Computed values

shorted metal-ferroelectric-metal structure of Pca2_1 Hf0.5Zr0.5O2(111) with Ru(0001) as top and bottom electrodes, 6 cation planes thick, ordered alloy, hcp Ru strained to fit the film, abrupt single-domain model, polarization counted from cubic fluorite, with 1/2 O removed for each outermost cation at its top interface, polarized toward the top interface, at the interface that the polarization points toward / r²SCAN+rVV10 (remark: not checked against measurements) / number of contacts per unit area between film O and electrode Ru atoms: 4.4 per nm² / closest O(film)···Ru(electrode) contact: 2.16 angstrom / average O(film)–Ru(electrode) bond length: 2.25 angstrom / number of contacts per unit area between film Zr and electrode Ru atoms: 19.9 per nm² / closest Zr(film)···Ru(electrode) contact: 2.62 angstrom / average Zr(film)–Ru(electrode) bond length: 3.21 angstrom